Calculated properties

r²SCAN gives Sc₄Ti₂In₃N₃ [C2/c] an average net Bader charge per Sc atom of 1.57 e, an average net Bader charge per Ti atom of 1.41 e, an average net Bader charge per In atom of -1.03 e and an average net Bader charge per N atom of -2.00 e.
r²SCAN gives MoPd₁₂Al₃ [P4/mmm] an average net Bader charge per Mo atom of 1.07 e, an average net Bader charge per Pd atom of -0.52 e and an average net Bader charge per Al atom of 1.70 e.
r²SCAN predicts that UFeGeN [P4/nmm] has an average net Bader charge per U atom of 2.09 e, an average net Bader charge per Fe atom of 0.22 e, an average net Bader charge per Ge atom of -0.84 e and an average net Bader charge per N atom of -1.47 e.
r²SCAN predicts that Sr₂InGa₂ [P4/mbm] has an average net Bader charge per Sr atom of 1.29 e, an average net Bader charge per In atom of -0.75 e and an average net Bader charge per Ga atom of -0.91 e.
r²SCAN gives CaZnZr2N4 [Cmcm] an average net Bader charge per Ca atom of 1.52 e, an average net Bader charge per Zn atom of 0.93 e, an average net Bader charge per Zr atom of 2.33 e and an average net Bader charge per N atom of -1.78 e.
r²SCAN predicts that Sn2TaNbSe4 [P-6m2] has an average net Bader charge per Sn atom of 0.35 e, an average net Bader charge per Ta atom of 1.50 e, an average net Bader charge per Nb atom of 1.38 e and an average net Bader charge per Se atom of -0.90 e.
r²SCAN predicts that CaRu₆P₄ [P6̄m2] has an average net Bader charge per Ca atom of 1.36 e, an average net Bader charge per Ru atom of 0.02 e and an average net Bader charge per P atom of -0.37 e.
r²SCAN gives Tl2GeF6 [P-3m1] an average net Bader charge per Tl atom of 0.92 e, an average net Bader charge per Ge atom of 2.78 e and an average net Bader charge per F atom of -0.77 e.
r²SCAN gives FrRb₂HgF₆ [P2₁/c] an average net Bader charge per Fr atom of 0.95 e, an average net Bader charge per Rb atom of 0.91 e, an average net Bader charge per Hg atom of 1.59 e and an average net Bader charge per F atom of -0.73 e.
r²SCAN predicts that KSrZnF₆ [Imma] has an average net Bader charge per K atom of 0.92 e, an average net Bader charge per Sr atom of 1.73 e, an average net Bader charge per Zn atom of 1.72 e and an average net Bader charge per F atom of -0.73 e.
r2SCAN+rVV10 predicts that La₃GaO [Pm3̄m] has an average net Bader charge per La atom of 1.08 e, an average net Bader charge per Ga atom of -1.76 e and an average net Bader charge per O atom of -1.48 e.
r2SCAN+U gives MgZnNiF₆ [P3̄1c] an average net Bader charge per Mg atom of 1.79 e, an average net Bader charge per Zn atom of 1.51 e, an average net Bader charge per Ni atom of 1.53 e and an average net Bader charge per F atom of -0.81 e.
r²SCAN gives Ca₂Pd₃PtAl₄ [P4̄m2] an average net Bader charge per Ca atom of 1.44 e, an average net Bader charge per Pd atom of -2.31 e, an average net Bader charge per Pt atom of -2.30 e and an average net Bader charge per Al atom of 1.59 e.
r²SCAN predicts that Fe2NiIr5 [I4/mmm] has an average net Bader charge per Fe atom of 0.87 e, an average net Bader charge per Ni atom of 0.20 e and an average net Bader charge per Ir atom of -0.39 e.
r2SCAN+rVV10 predicts that C2H4K2N2O5 [P21/c] has an average net Bader charge per K atom of 0.88 e, an average net Bader charge per C atom of 1.04 e, an average net Bader charge per O atom of -1.06 e, an average net Bader charge per N atom of 0.02 e and an average net Bader charge per H atom of 0.36 e.
r²SCAN predicts that Y₂Ni₂Sn₃ [Cmcm] has an average net Bader charge per Y atom of 1.60 e, an average net Bader charge per Ni atom of -0.51 e and an average net Bader charge per Sn atom of -0.73 e.
r²SCAN gives Ba2SrNp3N8 [R3m] an average net Bader charge per Ba atom of 1.44 e, an average net Bader charge per Sr atom of 1.53 e, an average net Bader charge per Np atom of 2.32 e and an average net Bader charge per N atom of -1.42 e.
r²SCAN predicts that Ni₂RhS₄ [Imma] has an average net Bader charge per Ni atom of 0.66 e, an average net Bader charge per Rh atom of 0.60 e and an average net Bader charge per S atom of -0.48 e.
r²SCAN gives Sc2FeIn8 [P4/mmm] an average net Bader charge per Sc atom of 1.38 e, an average net Bader charge per Fe atom of -0.11 e and an average net Bader charge per In atom of -0.33 e.
r²SCAN gives MgIn₂GeO₆ [R3] an average net Bader charge per Mg atom of 1.76 e, an average net Bader charge per In atom of 1.96 e, an average net Bader charge per Ge atom of 2.51 e and an average net Bader charge per O atom of -1.37 e.
r²SCAN gives Sc₂NiPt₃Si₄ [P4̄m2] an average net Bader charge per Sc atom of 1.66 e, an average net Bader charge per Ni atom of -0.23 e, an average net Bader charge per Pt atom of -2.22 e and an average net Bader charge per Si atom of 0.89 e.
r2SCAN+U gives Er2V2O7 [Fd-3m] an average net Bader charge per Er atom of 2.23 e, an average net Bader charge per V atom of 2.26 e and an average net Bader charge per O atom of -1.28 e.
r²SCAN gives Ca₃Al₂N₄ [P2₁2₁2₁] an average net Bader charge per Ca atom of 1.44 e, an average net Bader charge per Al atom of 2.45 e and an average net Bader charge per N atom of -2.30 e.
r²SCAN gives MgRu₄Sn₃ [I4/mmm] an average net Bader charge per Mg atom of 1.62 e, an average net Bader charge per Ru atom of -0.85 e and an average net Bader charge per Sn atom of 0.59 e.
r²SCAN predicts that GaAlBi [P2₁/m] has an average net Bader charge per Ga atom of -0.57 e, an average net Bader charge per Al atom of 0.85 e and an average net Bader charge per Bi atom of -0.28 e.
r2SCAN+U predicts that SrCo2(AsO4)2 [R-3] has an average net Bader charge per Sr atom of 1.71 e, an average net Bader charge per Co atom of 1.45 e, an average net Bader charge per As atom of 2.76 e and an average net Bader charge per O atom of -1.27 e.
r²SCAN gives CdZn(SeCN)₄ (zinc cadmium selenocyanate) [I4̄] an average net Bader charge per Cd atom of 0.83 e, an average net Bader charge per Zn atom of 1.40 e, an average net Bader charge per C atom of 0.80 e, an average net Bader charge per N atom of -1.42 e and an average net Bader charge per Se atom of 0.06 e.
r²SCAN predicts that ZrCo4B4 [P42/n] has an average net Bader charge per Zr atom of 1.88 e, an average net Bader charge per Co atom of -0.06 e and an average net Bader charge per B atom of -0.41 e.
r2SCAN+rVV10 predicts that Ba2GeSe4 [P21/m] has an average net Bader charge per Ba atom of 1.48 e, an average net Bader charge per Ge atom of 1.01 e and an average net Bader charge per Se atom of -0.99 e.
r²SCAN predicts that NbCrP [P6̄2m] has an average net Bader charge per Nb atom of 1.08 e, an average net Bader charge per Cr atom of 0.53 e and an average net Bader charge per P atom of -1.61 e.
r2SCAN+U gives Mn₂Al₄Si₅O₁₈ [Cccm] an average net Bader charge per Mn atom of 1.59 e, an average net Bader charge per Al atom of 2.59 e, an average net Bader charge per Si atom of 3.35 e and an average net Bader charge per O atom of -1.68 e.
r2SCAN+rVV10 gives Sn₃Se₄ [C2/m] an average net Bader charge per Sn atom of 1.04 e and an average net Bader charge per Se atom of -0.78 e.